According to r²SCAN, the 197Au Mössbauer parameters of tetragonal ZrAuGe2 (P4/nmm, tetragonal) has a gold quadrupole splitting Δ of 0.67 mm/s, an EFG tensor eigenvalue Vzz for Au of 6.36 ×10²¹ V/m² and a ηQ(Au) of 0.00.
At the r²SCAN level, the 193Ir Mössbauer parameters of tetragonal YRuIrP2 (I-4m2, tetragonal) shows an iridium quadrupole splitting Δ of 0.17 mm/s, an EFG tensor eigenvalue Vzz for Ir of 1.09 ×10²¹ V/m² and a ηQ(Ir) of 0.00.
According to r²SCAN, the 197Au Mössbauer parameters of tetragonal Ca5Pd2Au (I4/mcm, tetragonal) has a gold quadrupole splitting Δ of -1.45 mm/s, an EFG tensor eigenvalue Vzz for Au of -13.7 ×10²¹ V/m² and a ηQ(Au) of 0.00.
At the r²SCAN level, the 197Au Mössbauer parameters of tetragonal CaAu2Zn9 (I41/amd, tetragonal) shows a gold quadrupole splitting Δ of 1.43 mm/s, an EFG tensor eigenvalue Vzz for Au of 13.4 ×10²¹ V/m² and a ηQ(Au) of 0.17.